First-principles data

| crystal | theory | remark | ΔE_hop, second easiest direction [eV] | activation energy for adatom exchange with a surface atom [eV] |
|---|---|---|---|---|
| a single In adatom on W(100) | r2SCAN+rVV10 | this method missed its lab check on barriers; the slab's magnetism may be an artefact | 1.193 | 1.746 |